Ti2NbAl5 in Pmm2, ε_biax = -3% in the (100) plane
functional: PET-OMat-S (machine-learned potential)
energy relative to the unstrained cell: 17.09 meV/atom
mean in-plane stress, positive in tension: -5.785 GPa

ordered Mg0.25Cd0.5Zn0.25O in P3m1, ε_biax = -0.5% in the (11-20) plane
functional: MACE-MPA-0 (machine-learned potential)
energy relative to the unstrained cell: 0.333 meV/atom
mean in-plane stress, positive in tension: -0.729 GPa

WO3 in P1, -2.25% biaxial strain in the (001) plane, other dimensions held
functional: PBE
energy relative to the unstrained cell: 11.01 meV/atom
mean in-plane stress, positive in tension: -4.565 GPa

KLaTi2O6 in I-42m, ε_biax = +3% in the (001) plane
functional: PET-OMat-S (machine-learned potential)
energy relative to the unstrained cell: 19.03 meV/atom
mean in-plane stress, positive in tension: 8.025 GPa

ordered Na0.5Li0.5NbO3 in R3, sheared by +3% between the [0001] and [11-20] axes
functional: PET-OMat-S (machine-learned potential)
energy relative to the unstrained cell: 0.694 meV/atom
shear stress: 0.590 GPa

tetragonal BTO in P4mm, uniaxial strain ε = +1% along [100]
functional: r2SCAN
energy relative to the unstrained cell: 0.865 meV/atom
uniaxial stress, positive in tension: 2.206 GPa

In3Ga2Al2P7 in R3m, +2.4% biaxial strain in the (10-10) plane
functional: GFN1-xTB (tight binding)
energy relative to the unstrained cell: 10.49 meV/atom
mean in-plane stress, positive in tension: 2.914 GPa

ordered InGa0.5Al0.5O3 in Cm, sheared by +4.5% between the [001] and [010] axes
functional: MACE-MPA-0 (machine-learned potential)
energy relative to the unstrained cell: 1.184 meV/atom
shear stress: 0.654 GPa

Na4SeSO8 in F222, -3.6% uniaxial strain along [100], other dimensions held
functional: r2SCAN+D3(BJ)
energy relative to the unstrained cell: 5.134 meV/atom
uniaxial stress, positive in tension: -3.735 GPa

spinel magnesium gallate, +4.5% (001) biaxial strain, out-of-plane dimension fixed
functional: PET-MAD-S 1.6+D3(BJ) (machine-learned potential)
energy relative to the unstrained cell: 45.94 meV/atom
mean in-plane stress, positive in tension: 14.43 GPa

YInGa2O6 in R3, +3% biaxial strain in the (10-10) plane
functional: PBE
energy relative to the unstrained cell: 14.41 meV/atom
mean in-plane stress, positive in tension: 6.245 GPa

Ag3AsSe3 in R3c, -1% biaxial strain in the (0001) plane
functional: PET-MAD-S 1.6 (machine-learned potential)
energy relative to the unstrained cell: 0.480 meV/atom
mean in-plane stress, positive in tension: -0.295 GPa

Ga2AlAs3 in P3m1, +1% uniaxial strain along [11-20]
functional: GFN1-xTB (tight binding)
energy relative to the unstrained cell: 0.519 meV/atom
uniaxial stress, positive in tension: 0.709 GPa

Au6CdZrSe6 in R3, +1.5% (0001) biaxial strain, out-of-plane dimension fixed
functional: PBEsol
energy relative to the unstrained cell: 0.870 meV/atom
mean in-plane stress, positive in tension: 0.515 GPa

ordered As2S1.5Se1.5, 2D sheet, biaxially strained in plane by +1%
functional: PBE
energy relative to the unstrained cell: 0.661 meV/atom
mean in-plane stress, positive in tension: 0.474 N/m

Hf2ZrTiO8 in Pmm2, +3% uniaxial strain along [100], other dimensions held
functional: PBE
remark: doubtful
energy relative to the unstrained cell: 11.14 meV/atom